First-principles data

## K2SiF6 [Fm-3m]
r²SCAN+rVV10 results
enthalpy of formation: -3.46 eV per atom
experiment: formation enthalpy -2956 kJ/mol (298 K)